Computed values

## CuHg2BSe2S2 (space group C2, #5), (1,1) superlattice
SOGGA11-X results
calculated band gap: 2.62 eV

## Ru3P2 (space group P-3m1, #164)
HSE06 hybrid DFT results
calculated band gap: 0.00 eV

## V2Fe (space group I4/mmm, #139)
DFT-LDA results
calculated band gap: 0.00 eV

## LaYAu2O4 (space group P-3m1, #164), (1,1) superlattice
HSE06 hybrid DFT results
calculated band gap: 3.73 eV

## AlAg (space group P-6m2, #187), (1,1) superlattice
HSE06 hybrid DFT results
calculated band gap: 0.00 eV

## ZrTiTaVN2 (space group Pma2), 2 + 2 superlattice
DFT (PBEsol) results
calculated band gap: 0.00 eV

## cubic CaGeO3 perovskite (space group Pm-3m)
HSE06 hybrid DFT results
calculated band gap: 2.81 eV

## LaFI2, sheet, parallel bilayer, I-on-La stacking
TASK results
calculated band gap: 3.81 eV

## CrMnAs2 (space group Pmn21)
HSE12 results
calculated band gap: 0.00 eV

## MgZnSbN3 (space group Cm, #8), (2,2) superlattice
r2SCAN meta-GGA results
calculated band gap: 1.16 eV

## Ba2SbSnP (space group P21/m)
HSE06 hybrid DFT results
calculated band gap: 0.21 eV

## wurtzite GaAs (space group P63mc)
HSEsol results
calculated band gap: 1.25 eV
expt.: GaAs (phase not stated): band gap 1.4 eV (direct, absorption edge)

## CoCuPtAl2 (space group Pmn2_1, #31), (2,2) superlattice
TPSS results
calculated band gap: 0.00 eV

## ZrTaSiGe3 (space group Pmm2, #25), (2,2) superlattice
HISS results
calculated band gap: 0.00 eV

## MgPd3Cu2 (space group P-3m1, #164)
MS-B86bl results
calculated band gap: 0.00 eV

## Zr2PtCo3Si2Ge2 (space group Pm, #6), (2,2) superlattice
HISS results
calculated band gap: 0.00 eV

## MoPtSi (space group Pnma, #62)
SOGGA results
calculated band gap: 0.00 eV

## LaYTa2O8 (space group P2, #3), (1,1) superlattice
CAM-B3LYP results
calculated band gap: 8.83 eV

## YbPdPtPb (space group P4/mmm), 1 + 1 superlattice
r2SCAN meta-GGA results
remark: 4f levels left out
calculated band gap: 0.00 eV

## K6OSe2 (space group P-3m1, #164)
HSE06 hybrid DFT results
calculated band gap: 2.77 eV

## CoSe, sheet, two layers, parallel, Se over Se
r²SCAN+rVV10 results
calculated band gap: 0.00 eV

## Heusler FeCo2Ge
HISS results
calculated band gap: 0.00 eV

## CuNi (space group P-6m2, #187), (1,1) superlattice
HSE06 hybrid DFT results
calculated band gap: 0.00 eV

## 1T-TiS2
rVV10 results
calculated band gap: 0.00 eV
expt.: band gap 0.17 eV (1T)

## LaAuAlGa2 (space group Imm2, #44)
HSE06 hybrid DFT results
calculated band gap: 0.00 eV

## PbMgSnTe3 (space group P3m1, #156)
DFT-LDA results
remark: doubtful: the gap is so narrow that the bands may be crossed or inverted
calculated band gap: 0.02 eV

## YInAl2 (space group P4/mmm, #123)
DFT-LDA results
calculated band gap: 0.00 eV

## cubic perovskite YAlO3 (space group Pm-3m)
HSE06 hybrid DFT results
calculated band gap: 4.41 eV

## Sr2Mg2BiSb (space group I4mm), 1 + 1 superlattice
HSE06 hybrid DFT results
calculated band gap: 0.00 eV

## Cd3Hg3S4Se2 (space group P1), 2 + 2 superlattice
HSE06 hybrid DFT results
calculated band gap: 0.85 eV

## Mg2YLuAu4Zn4 (space group P2/c), 2 + 2 superlattice
MS-PBEl results
calculated band gap: 0.00 eV

## Cs3CuAgI (space group P4/mmm, #123), (1,1) superlattice
r²SCAN0 results
calculated band gap: 0.90 eV